Simulation summary

r²SCAN+rVV10 run on BeInGaTe₄ (space group I4̄, #82) finished: mass per unit volume = 5.55 g/cm^3, cohesion energy = 3.22 eV per atom
r²SCAN+rVV10 run on PtIrCl8 (space group C222) finished: mass per unit volume = 4.70 g/cm^3, E_compound − E_competing phases = 4 meV/atom, cohesion energy = 3.07 eV per atom
r²SCAN+rVV10 run on ordered CuBr₀.₂₅Cl₀.₇₅ (space group P4̄3m, #215) finished: mass per unit volume = 4.65 g/cm^3, E_compound − E_competing phases = 56 meV/atom, cohesion energy = 3.25 eV per atom
r²SCAN+rVV10 run on AuScSe₂ (space group P6₃/mmc, #194) finished: mass per unit volume = 6.48 g/cm^3, E_compound − E_competing phases = 106 meV/atom, cohesion energy = 4.51 eV per atom
DFT (r2SCAN) run on KVN2 (space group P4/nmm) finished: mass per unit volume = 3.38 g/cm^3, E_compound − E_competing phases = 41 meV/atom, cohesion energy = 4.68 eV per atom
r²SCAN+rVV10 run on PrZrGe (space group I4/mmm) finished: mass per unit volume = 6.77 g/cm^3, E_compound − E_competing phases = 22 meV/atom, total DOS at the Fermi energy = 0.63 per eV per atom
DFT (r2SCAN) run on RbMgInF₆ (space group F4̄3m, #216) finished: mass per unit volume = 4.12 g/cm^3, E_compound − E_competing phases = 26 meV/atom, cohesion energy = 4.32 eV per atom
DFT (r2SCAN) run on Th3C2NF (space group R-3m) finished: mass per unit volume = 9.85 g/cm^3, cohesion energy = 7.04 eV per atom
DFT (r2SCAN) run on SrCa3O4 (space group R-3m) finished: mass per unit volume = 3.87 g/cm^3, E_compound − E_competing phases = 21 meV/atom, cohesion energy = 5.56 eV per atom
DFT (r2SCAN) run on Rh₆AgGe₄ (space group P6̄m2, #187) finished: mass per unit volume = 10.21 g/cm^3, cohesion energy = 5.07 eV per atom, total DOS at the Fermi energy = 0.594 per eV per atom
DFT (r2SCAN) run on Ba₂Sc₃Rh₉ (space group Immm, #71) finished: mass per unit volume = 8.35 g/cm^3, E_compound − E_competing phases = 77 meV/atom, cohesion energy = 5.16 eV per atom, total DOS at the Fermi energy = 0.88 per eV per atom
HSE06+D3 run on TlBi₄O₄Cl₇ (space group C222₁, #20) finished: mass per unit volume = 6.86 g/cm^3, E_compound − E_competing phases = 13 meV/atom
r²SCAN+rVV10 run on La₂RuPdGe₂ (space group Pmmn, #59), spin-restricted finished: mass per unit volume = 7.87 g/cm^3, cohesion energy = 5.51 eV per atom, total DOS at the Fermi energy = 0.412 per eV per atom
DFT (r2SCAN) run on NaZn(CO₃)(OH) (space group Pc, #7) finished: mass per unit volume = 3.28 g/cm^3, E_compound − E_competing phases = -1 meV/atom, cohesion energy = 4.59 eV per atom
r²SCAN+rVV10 run on In2O(PO4) (space group P-1) finished: mass per unit volume = 5.72 g/cm^3, E_compound − E_competing phases = -21 meV/atom, cohesion energy = 5.04 eV per atom
DFT (r2SCAN) run on Pt₆In₂Ga₂B (space group R3̄m, #166) finished: mass per unit volume = 13.36 g/cm^3, cohesion energy = 5.09 eV per atom, total DOS at the Fermi energy = 0.334 per eV per atom
DFT (r2SCAN) run on TlCu₄Se₃ (space group Pnnm, #58) finished: mass per unit volume = 7.37 g/cm^3, E_compound − E_competing phases = 21 meV/atom, cohesion energy = 3.39 eV per atom, total DOS at the Fermi energy = 0.46 per eV per atom
DFT (r2SCAN) run on ZnSnF6 (space group Pn-3) finished: mass per unit volume = 4.35 g/cm^3, E_compound − E_competing phases = 8 meV/atom, cohesion energy = 3.93 eV per atom
DFT (r2SCAN) run on L12 YAl₃ finished: mass per unit volume = 3.69 g/cm^3, E_compound − E_competing phases = 29 meV/atom, cohesion energy = 4.16 eV per atom, total DOS at the Fermi energy = 0.27 per eV per atom; vs experimental value: YAl3 (phase not stated): density 3.613 g/cm³ (X-ray density)
r²SCAN+rVV10 run on GaTi₄VO₁₂ (space group Cmm2, #35) finished: mass per unit volume = 4.58 g/cm^3, E_compound − E_competing phases = 39 meV/atom, cohesion energy = 6.44 eV per atom
DFT (r2SCAN) run on SrLaCu₄ (space group P6/mmm, #191) finished: mass per unit volume = 6.20 g/cm^3, E_compound − E_competing phases = 25 meV/atom, cohesion energy = 3.66 eV per atom, total DOS at the Fermi energy = 0.67 per eV per atom
DFT (r2SCAN) run on BaBrCl (space group P4/nmm, #129) finished: mass per unit volume = 3.92 g/cm^3, E_compound − E_competing phases = 40 meV/atom, cohesion energy = 4.30 eV per atom; vs experimental value: BaBrCl (Pnma): density 4.5 g/cm³ (Eu-doped)
DFT (r2SCAN) run on Sr₃CuAl₅ (space group P6̄2m, #189) finished: mass per unit volume = 3.19 g/cm^3, E_compound − E_competing phases = 102 meV/atom, cohesion energy = 3.23 eV per atom, total DOS at the Fermi energy = 0.51 per eV per atom
r²SCAN+rVV10 run on AgAl₅Se₈ (space group F4̄3m, #216) finished: mass per unit volume = 4.79 g/cm^3, E_compound − E_competing phases = 41 meV/atom, cohesion energy = 3.98 eV per atom